Computed values

InGaZnO₄ in the R3m structure with 11.1% Mn occupancy of the In positions (dopant density 1.4×10²¹ cm⁻³), crystal with Ga and Zn in separate layers, periodic array of neutral dopants, at the undoped r2SCAN lattice, no spin-orbit coupling | TASK on r2SCAN geometries (remark: not checked against measurements) | calculated mean energy of the second-lowest majority-spin impurity band in the gap (above the valence band edge) 1.79 eV | calculated bottom of the second-lowest majority-spin impurity band in the gap (above the valence band edge) 1.78 eV | calculated top of the second-lowest majority-spin impurity band in the gap (above the valence band edge) 1.82 eV | filling of the second-lowest majority-spin impurity band in the gap 0.0 % | share on Mn of the second-lowest majority-spin impurity band in the gap 57 % | share on Mn's neighbors of the second-lowest majority-spin impurity band in the gap 35 %